First-principles data

compound; symmetry; case; theory; remark; result
wurtz-stannite Ag2CdSiS4; -; aluminum interstitial defect (Al_i); r2SCAN, against HSE06's band edges; -; distance of the deepest charge transition level from the closer band edge 0.75 eV
BaTi4O9; Pmmn; boron interstitial defect (B_i); r2SCAN, against HSE06's band edges; -; distance of the deepest charge transition level from the closer band edge 0.46 eV
RbBa2Sb5; Cmc2_1; hydrogen interstitial defect (H_i); r2SCAN+rVV10, against HSE06's band edges; -; "distance of the deepest charge transition level from the closer band edge 0.26 eV; depth of the donor charge transition level from the CBM 0.39 eV; acceptor level position above Ev 0.26 eV; defect formation energy of interstitial hydrogen in the +1 charge state for EF at the top of the valence band 1.13 eV"
Bi4Te3Se3; R3m; hydrogen interstitial defect (H_i); a hydrogen-like model (on r2SCAN+rVV10's band mass); a hydrogen-like estimate; "distance of the deepest charge transition level from the closer band edge 0.00 eV; depth of the donor charge transition level from the CBM 0.00 eV"